Ca2PbSnO6 in I4/m, at 6 GPa
functional: PBE
electron band mass: 0.26 m_e

NbScO4 in P-4m2, No. 115, under an applied pressure of 2 GPa
functional: GLLB-SC
remark: doubtful
electron band mass: 0.94 m_e

ZnSiO3 in C2/m, No. 12, under uniaxial strain of +3% in the [010] direction
functional: PBE
electron band mass: 0.30 m_e

Ba2ScTaO6 in Pmm2, -1% biaxial strain in the (010) plane
functional: PBEsol
remark: doubtful
electron band mass: 0.42 m_e

CdZnCl4 in C2/m
functional: PBE+D3(BJ)
electron band mass: 0.38 m_e

BiNaS2 in I41/amd, No. 141, +3% biaxial (001) strain at constant perpendicular cell length
functional: rVV10
electron band mass: 0.16 m_e

TaNb2VO10 in Pm, at 1.5 GPa
functional: r²SCAN
remark: doubtful
electron band mass: 2.61 m_e

In3Al3PAs5 in P3m1, +3% biaxial strain in the (0001) plane
functional: LDA
electron band mass: 0.04 m_e

Ga2InScO6 in P3m1, No. 156
functional: PBE
electron band mass: 0.24 m_e

GeSi7C8 in P3m1, -1.5% uniaxial strain along [0001]
functional: PBE
electron band mass: 0.35 m_e

Hf2TiS6 in P-3m1
functional: PBE+D3(BJ)
remark: doubtful: the gap is so narrow that the bands may be inverted
electron band mass: 0.83 m_e

YLaO3 in R-3c, No. 167
functional: PBE
remark: doubtful
electron band mass: 0.65 m_e